Computed values

We ran r2SCAN+rVV10//rev-vdW-DF2 on the surface reaction TiI₄(ads) + H(ads) → TiI₃(ads) + HI(ads) on Si-terminated TiSi(210) (lattice parameters b < c < a) (remark: this method puts whole depositions too far uphill) and found that its reaction energy E_rxn, non-interacting separate adsorbates is 0.94 eV. When the reaction [C2H5S]* + MoCl5 → Cl* + [C2H5S]MoCl4 at a full inhibitor layer of ethanethiol (bound by EtSH → C2H5S* + ½ H2; 5.9 per nm²) on clean (110) facet of Mo (at a gas pressure of 10 Pa, in a 1.54 nm² simulation cell) is calculated with transition-state theory on rev-vdW-DF2//r2SCAN+rVV10 (remark: not checked against measurements; each molecule is taken to wait as the bound ion; from a constrained structure, not a true saddle; the products lie above the transition state; the top may be a constrained point on the way into the layer; with estimated vibrations), the log10 of the reactive sticking probability at 400 °C is -2.1.